PBEsol run on individual osmium adatom on the surface of monolayer 1T-PtSe2 (remark: the same calculation in r2SCAN+rVV10 missed its lab check on metal adatoms; the adatom is metastable, as it's lower once it enters or rearranges the surface; functionals disagree on its spin) finished: adsorption energy referenced to the isolated gas-phase atom (negative if bound) = -4.305 eV
binary-encounter-Bethe (BEB) theory on G0W0 levels//ωB97X-D3(BJ) run on gaseous SiCl, name: chlorosilylidyne radical (remark: not checked against measurements) finished: total electron impact ionisation cross-section at 50 eV = 7.44 Å², total electron impact ionisation cross-section at 70 eV = 7.38 Å², total electron impact ionisation cross-section at 100 eV = 6.79 Å², total electron impact ionisation cross-section at 200 eV = 4.97 Å², total electron impact ionisation cross-section at 500 eV = 2.74 Å², total electron impact ionisation cross-section at 1000 eV = 1.62 Å²